First-principles data

1. tetragonal KGaPo2 (space group I4/mcm, no. 140): r2SCAN+rVV10 energy offset between the first and second valence bands 0.08 eV
2. Bi14Mo5O36 (space group C2): r2SCAN meta-GGA energy offset between the first and second valence bands 0.00 eV
3. KYC8O8 (space group P4/mcc): r2SCAN meta-GGA energy offset between the first and second valence bands 0.00 eV
4. orthorhombic RbBeRhSe3 (rubidium beryllium rhodium selenide) (space group Cmcm, no. 63): r2SCAN meta-GGA energy offset between the first and second valence bands 0.00 eV
5. monoclinic ordered Rb0.5K0.5TlO (space group Cm, no. 8): r2SCAN meta-GGA energy offset between the first and second valence bands 0.77 eV
6. orthorhombic SrS2 (strontium disulfide) (space group Immm, no. 71): r2SCAN+rVV10 energy offset between the first and second valence bands 1.10 eV
7. monoclinic (NH4)2SrFe(CN)6·2H2O (space group C2/c, no. 15): r2SCAN+rVV10 energy offset between the first and second valence bands 0.00 eV
8. triclinic RbAlP2O7 (space group P-1, no. 2): r2SCAN meta-GGA energy offset between the first and second valence bands 0.09 eV
9. C20H28Ag2N4O10S2 (space group P-1): r2SCAN+rVV10 energy offset between the first and second valence bands 0.29 eV
10. orthorhombic Li4SiSe4 (space group Cmcm, no. 63): r2SCAN meta-GGA energy offset between the first and second valence bands 0.11 eV
11. rhombohedral Ba4ZrSe6 (barium zirconium selenide) (space group R-3c, no. 167): r2SCAN+rVV10 energy offset between the first and second valence bands 0.00 eV
12. triclinic GaPO3S (space group P1, no. 1): r2SCAN meta-GGA energy offset between the first and second valence bands 0.84 eV
13. orthorhombic CsLi2Cd2F7 (cesium lithium cadmium fluoride) (space group Imm2, no. 44): r2SCAN meta-GGA energy offset between the first and second valence bands 0.00 eV
14. YAuTe2 (space group Ima2): r2SCAN+rVV10 energy offset between the first and second valence bands 0.00 eV
15. C3H5N7O2 (space group Cc): r2SCAN+rVV10 energy offset between the first and second valence bands 0.00 eV
16. monoclinic ordered K0.5Li0.5LaBr4 (space group P2/m, no. 10): r2SCAN+rVV10 energy offset between the first and second valence bands 0.00 eV
17. hexacelsian (barium aluminosilicate) (space group P-3, no. 147): r2SCAN meta-GGA energy offset between the first and second valence bands 0.00 eV
18. monoclinic ordered Cs0.5K1.5CuAs (space group Pm, no. 6): r2SCAN+rVV10 energy offset between the first and second valence bands 0.29 eV
19. tetragonal FrKTl2Cl8 (francium potassium thallium chloride) (space group I-4, no. 82): r2SCAN+rVV10 energy offset between the first and second valence bands 0.00 eV
20. rhombohedral K2BaBe2F8 (potassium barium beryllium fluoride) (space group R-3m, no. 166): r2SCAN meta-GGA energy offset between the first and second valence bands 0.00 eV
21. tetragonal ordered Sr0.5Ca0.5Te (space group P4/mmm, no. 123): r2SCAN+rVV10 energy offset between the first and second valence bands 0.00 eV
22. SrVSbO6 (space group P-31c): r2SCAN meta-GGA energy offset between the first and second valence bands 0.00 eV
23. triclinic C8H12O2 (space group P-1, no. 2): r2SCAN+rVV10 energy offset between the first and second valence bands 0.10 eV
24. monoclinic RbLiCd3O4 (rubidium lithium cadmium oxide) (space group Cm, no. 8): r2SCAN meta-GGA energy offset between the first and second valence bands 0.01 eV
25. monoclinic ordered Cs1.5K0.5InBr3 (space group C2/m, no. 12): r2SCAN+rVV10 energy offset between the first and second valence bands 0.01 eV
26. monoclinic K2AgAuS2 (potassium silver gold sulfide) (space group C2/m, no. 12): r2SCAN+rVV10 energy offset between the first and second valence bands 0.21 eV
27. monoclinic K2SbF5 (potassium pentafluoroantimonate(III)) (space group P2_1/c, no. 14): r2SCAN meta-GGA energy offset between the first and second valence bands 0.00 eV
28. orthorhombic LaCuSnSeS2 (space group Cmcm, no. 63): r2SCAN meta-GGA energy offset between the first and second valence bands 0.00 eV
29. NaCaB5O9 (space group P21/c): r2SCAN meta-GGA energy offset between the first and second valence bands 0.00 eV
30. cubic Ba2PaIrO6 (barium protactinium iridium oxide) (space group Fm-3m, no. 225): r2SCAN meta-GGA energy offset between the first and second valence bands 0.00 eV
31. tetragonal SrIr4Ga2Ge4 (strontium iridium gallium germanide) (space group I-42m, no. 121): r2SCAN meta-GGA energy offset between the first and second valence bands 0.66 eV
32. trigonal Mg2Ga2Se5 (magnesium gallium selenide) (space group P-3m1, no. 164): r2SCAN+rVV10 energy offset between the first and second valence bands 0.00 eV